We ran harmonic transition-state theory on RPBE//rev-vdW-DF2 on CH$_3$NH$_2$(ads) → CH$_3$NH(ads) + H(ads) on RuAl(110) with mixed Al/Ru termination and found that its log10 k$_{fwd}$ (s⁻¹) at 200 °C is 0.6, its log10 k$_{fwd}$ (s⁻¹) at 300 °C is 2.7, its log10 k$_{fwd}$ (s⁻¹) at 400 °C is 4.2, its 300 °C reverse rate constant per site at unit coverages, log10(k/s⁻¹) is 1.8 and its log10 of the fraction of gas-phase collisions with the surface that lead to reaction at 300 °C is -9.1.
We ran harmonic transition-state theory on r2SCAN+rVV10//rev-vdW-DF2 on the reaction MoH2Cp2* → MoH2(Cp)* + (Cp)* on Si-terminated tetragonal MoSi2(112) precovered with 19.4 Mo per nm² (lateral cell area: 1.65 nm²) (remark: the same calculation in rev-vdW-DF2 missed its lab check on clean surfaces' barriers; an adsorbate's ring lies on the surface, and has nearly left its metal; an adsorbed state may be short-lived; the surface itself rearranges; may be too fast, as any rise to the separated fragments isn't counted; DFT didn't follow the whole path) and found that its log10 k$_{fwd}$ (s⁻¹) at 200 °C is 6.6, its log10 k$_{fwd}$ (s⁻¹) at 300 °C is 7.5 and its log10 k$_{fwd}$ (s⁻¹) at 400 °C is 8.2.
When the reaction AlH3(N(CH3)3)* → AlH2(N(CH3)3)* + H* on Al-terminated θ-CuAl2(001) precovered with 2.2 Me-amd per nm² (1.83 nm² cell, Me-amd: N,N'-dimethylacetamidinate) is calculated with harmonic transition-state theory on optB88-vdW//rev-vdW-DF2 (remark: the same calculation in rev-vdW-DF2 missed its lab check on clean surfaces' barriers; the layer has a lower arrangement that the search missed; the layer rearranges into a higher form than its reference, and a lower one may exist; may be too fast, as any rise to the separated fragments isn't counted), the log10 k$_{fwd}$ (s⁻¹) at 200 °C is 3.6, the log10 k$_{fwd}$ (s⁻¹) at 300 °C is 5.4, the log10 k$_{fwd}$ (s⁻¹) at 400 °C is 6.6 and the log10 of the reactive sticking probability at 300 °C, assuming no blocking by the layer is -1.9.
We ran harmonic transition-state theory on RPBE//rev-vdW-DF2 on CH$_3$CH(CH$_3$)OH(ads) → CH$_3$CH(CH$_2$)OH(ads) + H(ads) on Rh(111) with 1.3 nm⁻² of preadsorbed hexafluoroacetylacetonate (1.57 nm² cell, hfac: hexafluoroacetylacetonate) (remark: may be too fast, as any rise to the separated fragments isn't counted) and found that its log10 k$_{fwd}$ (s⁻¹) at 200 °C is 5.8, its log10 k$_{fwd}$ (s⁻¹) at 300 °C is 7.0 and its log10 k$_{fwd}$ (s⁻¹) at 400 °C is 7.9.
We ran harmonic transition-state theory on RPBE//rev-vdW-DF2 on the reaction Ru(acac)2(CO)2* → Ru(acac)2(CO)* + CO* on Ru(0001) precovered with 5.7 NH per nm² (1.59 nm² cell, acac: acetylacetonate) (remark: may be too fast, as any rise to the separated fragments isn't counted; the reactant is unbound in this method, so this means little) and found that its log10 k$_{fwd}$ (s⁻¹) at 200 °C is 8.8, its log10 k$_{fwd}$ (s⁻¹) at 300 °C is 9.4 and its log10 k$_{fwd}$ (s⁻¹) at 400 °C is 9.8.
We ran harmonic transition-state theory on optB88-vdW//rev-vdW-DF2 on the reaction Ta(N(CH3)2)5* + H* → Ta(N(CH3)2)4* + HN(CH3)2* on N-terminated ε-TaN(10-11) (remark: the same calculation in rev-vdW-DF2 missed its lab check on barriers; the barrier may be far too high, as the path may not begin at the reactant's lowest pose; only an estimate, as no saddle converged) and found that its log10 of the forward rate constant in s⁻¹ at 200 °C, per site at unit coverages is -4.0, its log10 of the forward rate constant in s⁻¹ at 300 °C, per site at unit coverages is -0.8, its log10 of the forward rate constant in s⁻¹ at 400 °C, per site at unit coverages is 1.4 and its 300 °C reverse rate constant per site at unit coverages, log10(k/s⁻¹) is -14.8.
We ran harmonic transition-state theory on RPBE//rev-vdW-DF2 on the reaction Mo(NH)Br4* → Mo(HBr)NBr3* on Mo/N-terminated β-Mo2N(001) (remark: no saddle was found on the path) and found that its log10 k$_{fwd}$ (s⁻¹) at 200 °C is -0.3, its log10 k$_{fwd}$ (s⁻¹) at 300 °C is 2.5, its log10 k$_{fwd}$ (s⁻¹) at 400 °C is 4.4 and its 300 °C reverse rate constant, log10(k/s⁻¹) is 10.9.
When the reaction Ni(CH2CHCH2)(Cp)* → Ni(CH2CHCH)(Cp)* + H* on Al-terminated Ni2Al3(10-11) is calculated with harmonic transition-state theory on optB88-vdW//rev-vdW-DF2 (remark: the same calculation in rev-vdW-DF2 missed its lab check on barriers; the barrier may be too low, as DFT didn't follow the whole path), the log10 k$_{fwd}$ (s⁻¹) at 200 °C is 7.8, the log10 k$_{fwd}$ (s⁻¹) at 300 °C is 8.7, the log10 k$_{fwd}$ (s⁻¹) at 400 °C is 9.4, the 300 °C reverse rate constant per site at unit coverages, log10(k/s⁻¹) is -13.7 and the log10 of the fraction of gas-phase collisions with the surface that lead to reaction at 300 °C is 0.0.